| crystal | space group | system | theory | result |
|---|---|---|---|---|
| monoclinic Ti3SiO8 | C2/m, No. 12 | - | rigid-ion Morse (force field) | cell volume per atom 9.9 Å³ per atom |
| VMnNiSi | F-43m | at 16 GPa | PW91 | N(E) within ~0.2 eV of E_F 1.205 states/eV per atom; avg. Fermi velocity v_F 1.893 10⁵ m/s; spin polarization around the Fermi energy 10.29 %; maximum atom-resolved spin moment 0.357 Bohr magnetons |
| monoclinic Sn3GeSe4 | Pm, No. 6 | - | GW (G0W0@PBE) | computed energy band gap 0.78 eV |
| ZrHfS4 | - | sheet, in-plane uniaxial ε = +2%, ⊥ shortest lattice translation | PBE0@PBE | valence band maximum below the vacuum level 7.35 eV |